Simulation summary

Compound, Symmetry, Case, Functional, Remark, Result
amorphous InGaZnO4 (cooled at 270 K/ps), -, "O atom (bonded to 3 In; to 4 In without the defect; 3.50 Å from the defect) at interstitial H (charge -1; as H on metal; nearest metals Zn at 1.7 Å, In at 1.8 Å, Ga at 2.5 Å, Zn at 3.3 Å and Zn at 3.3 Å)", r2SCAN, "such values missed their lab check; a learned potential made the glass; usually not the lowest form at this charge; the sign means little, as η is near 1", C_Q(¹⁷O) -3.94 MHz; quadrupolar asymmetry parameter η_Q 0.97
FE Hf0.5Zr0.5O2(111) (Pca2_1) between (111)-oriented palladium plates with no voltage across them, -, "single-domain ordered-alloy film of 6 cation layers, abrupt interfaces, fcc-Pd coherently strained to the film, cubic fluorite as the polarization reference", r2SCAN+rVV10, not checked against measurements, lower principal value of the electrode's lattice-mismatch strain when fitted to the film (positive if stretched) -2.2 %; first principal strain ε_1 of the electrode lattice-matched to the film (tension positive) 0.4 %
the reaction NiCp(NO)* → Ni(cyclo[CCHCHCHCH])(NO)* + H* on Ni(111), -, -, r2SCAN+rVV10//rev-vdW-DF2, this method puts whole depositions too far uphill; a ligand is bound by another atom than usual, ΔE of reaction with adsorbates at infinite separation -0.47 eV
clean Ru(0001), -, "ordered monolayer of the phosphonic acid C8H19O3P (R-PO(OH)2 → RPO3* + H2, R = octyl)", optB88-vdW on rev-vdW-DF2 geometries, "not checked against measurements; a small difference, which magnifies errors", differential reaction energy per molecule from 3.17 to 3.97 molecules/nm² (negative = favorable) -3.7 eV; differential reaction energy per molecule from 3.97 to 4.54 molecules/nm² (negative = favorable) -2.8 eV
MoSi2, I4/mmm, "C11b structure, under a constant hydrostatic pressure of 8 GPa, in tension along [100], other stresses relaxed, stress and strain counted from the hydrostatic state", r2SCAN, -, minimum acoustic wave modulus ρv_min² (10% strain in tension) 121.9 GPa; minimum acoustic wave modulus ρv_min² (12.5% strain in tension) 100.7 GPa
Ta2N, P-31m, "dissolved Ni, rich limits set by the pure elements or spontaneous vacancies, ignoring other compounds", optB86b-vdW on r2SCAN geometries, the same calculation in r2SCAN missed its lab check, "activation energy for Ta-vacancy-mediated diffusion at equilibrium under Ta-rich conditions, referenced to the most stable site 5.49 eV; N-rich equilibrium activation enthalpy of diffusion via V_Ta, with its most stable site as the zero of energy 3.94 eV"
gas-phase dissociative electron attachment e⁻ + AlMe(nBu) → Al(nBu) + CH3⁻, -, -, CCSD(T)//ωB97X-D3(BJ), not checked against measurements, thermochemical onset at 0 K 1.82 eV
romarchite (SnO), -, "H at an interstitial site, chemical potentials referenced to the elemental phases", r2SCAN+rVV10 with HSE06 band edges, an unsure finite-size correction; not checked against measurements, formation energy (E_F = E_g/2) 1.00 eV; lowest-formation-energy charge state at midgap 1 e
AlF3* → AlF2* + F* on Rh(111), -, -, harmonic transition-state theory on r2SCAN+rVV10//rev-vdW-DF2, the same calculation in rev-vdW-DF2 missed its lab check on barriers; the slab's lower magnetic state isn't used, log10 k_fwd (s⁻¹) at 200 °C 0.6; log10 k_fwd (s⁻¹) at 300 °C 2.8; log10 k_fwd (s⁻¹) at 400 °C 4.4; log10 of the reverse reaction rate per site in s⁻¹ at unit coverages and 300 °C 11.5; log10 of the reaction probability per gas-surface collision at 300 °C 0.0
"O-deficient, N-doped tetragonal Hf0.5Zr0.5O2 (P42/nmc) with 9.38% N on anion sites and 4.69% compensating vacancies on O sites", -, "zero external stress, random alloy modelled by one Hf16Zr16O55N6 SQS", HSE06, not checked against measurements, calculated energy gap (counting any defect levels) 4.91 eV
t-HfO2:Sc (P42/nmc) with 6.25% Sc on the cation sublattice and 1.56% charge-compensating V_O on the O sublattice, -, "polar-phase (001) in-plane lattice, ε_∥ = -3%, this phase in its lowest-energy epitaxial orientation, single quasirandom Hf30Sc2O63 supercell", LDA, the same calculation in r2SCAN+rVV10 missed its lab check, "average low-frequency dielectric constant at constant strain 37.1; total (electronic + ionic) out-of-plane dielectric constant at fixed strain, with the fourfold axis normal to the film 18.8; lowest principal low-frequency permittivity at constant strain, electronic plus ionic 18.8; intermediate principal value of the clamped static dielectric tensor 42.2; largest principal static dielectric constant at fixed strain 50.4"
the reaction CH2NH2* → CH2NH* + H* on W(110), -, -, harmonic transition-state theory on rev-vdW-DF2, this method missed its lab check on barriers, log10 k_fwd (s⁻¹) at 200 °C 4.6; log10 k_fwd (s⁻¹) at 300 °C 6.1; log10 k_fwd (s⁻¹) at 400 °C 7.1; log10 of the reverse reaction rate per site in s⁻¹ at unit coverages and 300 °C -3.0
substitutional Sb on the Ga site in freestanding GaSe monolayer, -, -, dielectric-dependent range-separated hybrid r2SCAN, such values missed their lab check, E(2+/1+) - E_VBM 0.65 eV; E_CBM - E(2+/1+) 3.09 eV; (+2/+1) charge transition level relative to the vacuum level -6.14 eV; E(1+/0) - E_VBM 1.30 eV; E_CBM - E(1+/0) 2.44 eV; (+1/0) charge transition level relative to the vacuum level -5.50 eV
wz-BeO with a cation-site Mg concentration of 25%, -, "zero external stress, random alloy modelled by one Be36Mg12O48 SQS", LDA, not checked against measurements, k_t^2 7.6 %
adsorbed O3 on β-Si3N4(0001) with surface densities of 6.0 nm⁻² OH and 6.0 nm⁻² NH, -, "molecular adsorbate, areal density 0.67 nm⁻²", RPBE-D3//r2SCAN+rVV10, "not checked against measurements; the gap nearly closes, so it's sensitive to the cell and method; the surface is metastable, as it has a lower form", binding energy to the surface (negative if bound) -0.25 eV
oxygen vacancy in amorphous In–Zn–O (In:Zn = 1:5), -, average over sites, HSE06 (relaxed in HSE06), "a learned potential made the glass; not checked against measurements; the RPA puts such levels lower in energy; some of its traps are shallow in r2SCAN, and may ionise in a larger cell", "E_CBM - E(2+/0) -0.38 eV; energy separation E_C − E_T for the +2/0 transition, each charge state having made any downhill hop -0.46 eV; +2/0 charge transition level below the conduction-band edge, without any site change between charge states -0.16 eV"
a-In–Ga–Zn–O with cation ratio In:Ga:Zn = 5:1:3, -, "O atom (bonded to 1 Ga and 2 Zn; 3.67 Å from the defect) at interstitial H (charge +1; as a hydroxyl; nearest metals Zn at 2.2 Å, Ga at 2.4 Å, In at 2.5 Å, In at 2.8 Å and In at 2.9 Å)", HSE06 on r2SCAN geometries, such values missed their lab check; a learned potential made the glass, C_Q(¹⁷O) 5.52 MHz
the gas-phase dissociative ionization e⁻ + ZrCl4(NH3) → ZrCl3(NH3)⁺ + Cl + 2 e⁻, -, -, ωB97M-V//ωB97X-D3(BJ), not checked against measurements, thermochemical onset at 0 K 11.00 eV
Mo(cyclo[CCHCHCHCH])(CO)2(NO) adsorbed on Mo(110), -, -, RPBE//rev-vdW-DF2, "the same calculation in rev-vdW-DF2 missed its lab check; a ligand is bound by another atom than usual; some starts fell apart, so it may be short-lived", formation energy w.r.t. Mo(s) + CH4(g) + H2O(g) + NH3(g) + H2(g) 9.96 eV
gaseous Ru(OH)3⁺, -, "triplet, cation of: trihydroxoruthenium", ωB97M-V//ωB97X-D3(BJ), "the singlet is spin-contaminated, so the true gap is probably about twice this", ΔE(triplet → singlet) excluding zero-point energy 0.29 eV
clean a-HfO2, -, "top Hf atom (originally bonded to 5 O) carrying 3 hfac (the surface has 3 H on its O atoms), periodic surface cell, 1.19 nm² in area", r2SCAN+rVV10, crowded by its periodic images; one patch of a glass that a learned potential made, "Hf Bader charge 2.78 e; combined Bader charge of the ligands -2.35 e; Δz(Hf), outward positive 2.47 Å; shortest Hf–surface bond length 2.04 Å; number of unbroken bonds between the Hf atom and the surface 2"
cubic Y2O3, Ia-3, "Si replacing O, chemical potentials referenced to the elemental phases", r2SCAN with HSE06 band edges, an unsure finite-size correction; not checked against measurements, formation energy (E_F = E_g/2) 6.41 eV; lowest-formation-energy charge state at midgap 4 e
Nb, Im-3m, "coherent twin boundary on (112), after sliding sideways from the ideal structure", r2SCAN, rough, expansion normal to the fault plane 0.03 Å
the reaction Al(CH3CH(CH2)CH3)3F* → Al(CH3CH(CH2)CH3)2F* + CH3CH(CH2)CH3* on Al-terminated RuAl(100), -, -, harmonic transition-state theory on r2SCAN+rVV10//rev-vdW-DF2, "the same calculation in rev-vdW-DF2 missed its lab check on barriers; only an estimate, as no saddle converged", log10 k_fwd (s⁻¹) at 200 °C 1.5; log10 k_fwd (s⁻¹) at 300 °C 3.5; log10 k_fwd (s⁻¹) at 400 °C 4.9; log10 of the reverse reaction rate per site in s⁻¹ at unit coverages and 300 °C 1.2